Calculated properties

| compound | symmetry | case | theory | remark | result |
|---|---|---|---|---|---|
| ZnO (wurtzite), Be content 41.7% of cation sites | - | no applied stress, one SQS realization with cell contents Zn28Be20O48 | r²SCAN | not checked against measurements | electromechanical coupling kt² 2.4 % |
| Pca2_1 ZrO2 (101) slab in vacuum (12 cation layers) | - | P ∥ c, OH⁻(ads) on the P+ face and H⁺(ads) on the P− face, 1 of each per 37 Å² cell | PBEsol on r2SCAN+rVV10 geometries | not checked against measurements; sensitive to the arrangement of H | vacuum level at the polarization's positive face minus that at its negative face 0.16 eV |
| unsupported 6-cation-layer slab model of the brookite TiO2 (001) surface | - | indexing cell: 9.2 × 5.4 × 5.1 Å, adsorbates: none | one-shot HSE06 on r2SCAN+rVV10 orbitals and geometries | not checked against measurements; the k-mesh can miss a band edge | ionisation energy (mean of both faces) 8.22 eV |
| gas-phase reaction Ti(OMe)3(OEt) → Ti(OH)(OMe)3 + C2H4 | - | - | transition-state theory on r2SCAN-D4//PBE0-D3(BJ) | not checked against measurements | log10 of the high-pressure rate constant in s⁻¹ (200 °C) -13.8; log10 of the high-pressure rate constant in s⁻¹ (300 °C) -8.9; log10 of the high-pressure rate constant in s⁻¹ (400 °C) -5.5 |
| gaseous BH2OCH(CH3)2 | - | - | ωB97X-D3(BJ) | - | dipole moment 1.92 D |
| substitutional nitrogen impurity (N_O) in an amorphous oxide of In and Ga in the atomic ratio 1:1 | - | O site with Ga–O = 2.02 Å and In–O = 2.09, 2.17, 2.33 Å before defect formation, EF = E_CBM, chemical potentials from ½N2 and ½O2 | r²SCAN | a learned potential made the glass; not checked against measurements, and a related check on crystals missed; a single hole may be bound too weakly; one site in one model | formation energy (charge 0) 4.77 eV |
| ZnTe | F-43m | C on Zn's site, with the pure elements as reservoirs | HSE06 | not checked against measurements | formation energy with Fermi level in mid gap 6.20 eV; most stable charge with Fermi level in mid gap 0.00 e; formation energy with Fermi level at valence band top (charge +2) 5.25 eV; formation energy with Fermi level at valence band top (charge +1) 5.57 eV; formation energy with Fermi level at valence band top (charge 0) 6.20 eV; formation energy with Fermi level at valence band top (charge -2) 9.62 eV |
| Au2 cluster on H-terminated Si(111) (one H per top Si atom) | - | most stable structure found, including reactions with the surface | rev-vdW-DF2 | the same calculation in r2SCAN+rVV10 missed its lab check; it reacts with the surface, and a lower structure may well be missing | binding energy per atom against isolated adatoms (positive if bound) 1.39 eV; energy per atom relative to the bulk metal 1.03 eV; binding energy per atom against free atoms (positive if bound) 2.34 eV |
| hydrolytic breaking of the Si-Si bond by aqueous acid (H3O⁺) in silicon modeled as the cluster Si(SiH3)F2-SiH3 | - | direct mechanism with no adduct intermediate, 3 additional explicit waters, etchant concentration 1 mol/L | r2SCAN-D4/SMD//B3LYP-D4 | this method missed its lab check; the change with temperature is unreliable; probably too high, as the hydronium must stay beside the bond | log10 of the Eyring rate per bond in s⁻¹ (80 °C, 1 mol/L of etchant) -10.4; log10 of the Eyring rate per bond in s⁻¹ (160 °C, 1 mol/L of etchant) -7.8 |
| aqueous cleavage of the Sc-N bond of Sc(OH)2(H2O)-NHSc(OH)2(H2O) (a cluster model of ScN) by H2O2 (keeping its O-O bond) | - | extra explicit waters: 3, etchant: 1 M, path: new group binds to the metal first | ωB97M-V/SMD//B3LYP-D4 | this method missed its lab check; includes the metal's uptake of water; the metal may hold too few waters; forms with a further bridge, which can be much lower, were left out | electronic energy of the reactant complex relative to the separated reactants -136.9 kJ/mol; electronic energy of the first transition state relative to the separated reactants (Sc-O forms) -129.8 kJ/mol; electronic energy of the first intermediate relative to the separated reactants (with the bond whole and a new group other than water on the metal) -151.3 kJ/mol; electronic energy of the second transition state relative to the separated reactants (H transfer) -144.6 kJ/mol; electronic energy of the second intermediate relative to the separated reactants (with the bond whole and a new group other than water on the metal) -154.7 kJ/mol; electronic energy of the third transition state relative to the separated reactants (Sc-N breaks and H transfer) -104.0 kJ/mol |
| the gas-phase reaction InCl(OH)2 → In(OH)2 + Cl | - | - | ωB97M-V//PBE0-D3(BJ) | not checked against measurements | bond dissociation enthalpy at 298 K 370.9 kJ/mol; Gibbs energy of reaction at 298 K and 1 bar 332 kJ/mol; Gibbs energy of reaction at 500 K and 1 bar 305 kJ/mol; Gibbs energy of reaction at 700 K and 1 bar 277 kJ/mol |
| orthorhombic Ni3Sn2 | - | r2SCAN-optimized geometry with lattice parameters b < a < c | PBEsol + Boltzmann transport with a constant relaxation time | the same calculation in r2SCAN missed its lab check on Hall coefficients for a constant mean free path | ordinary weak-field Hall coefficient at 295 K (negative if electron-like) (field along a) 1.73 ×10⁻¹⁰ m³/C; ordinary weak-field Hall coefficient at 295 K (negative if electron-like) (field along b) 3.45 ×10⁻¹⁰ m³/C; ordinary weak-field Hall coefficient at 295 K (negative if electron-like) (field along c) -0.793 ×10⁻¹⁰ m³/C; ordinary weak-field Hall coefficient at 295 K (negative if electron-like) (averaged over directions) 1.46 ×10⁻¹⁰ m³/C |